Crystal  Space group  Method  Result
Ce₂Ac₂O₇  Fd3̄m  r2SCAN  average Bader charge of Ce 2.34 e; average Bader charge of Ac 2.29 e; average Bader charge of O -1.32 e
Y₂RhIr₃  R3̄m  r2SCAN  average Bader charge of Y 1.72 e; average Bader charge of Rh -0.61 e; average Bader charge of Ir -0.94 e